Simulation summary

[GGA-PBEsol] α-cristobalite SiO2(101) slab bearing 4.9 single silanols (≡Si-OH) per square nanometer of surface, band of the Hf-O stretch of OH bonded to Hf (mixed with the bend of OH bonded to Hf; the lower in wavenumber of 2 such; one mode per cell) at the reacting site before the step O-Hf(C5H5)(OH)2* + H2O → O-Hf(OH)3* + CpH (earlier: HfCp(NMe2)3 binds at O-H and loses NMe2 as HNMe2, then H2O replaces the grafted group's NMe2 with OH, releasing HNMe2 (twice)), 1.6 nm² cell: mean length of the bonds involved in the stretch = 1.984 Å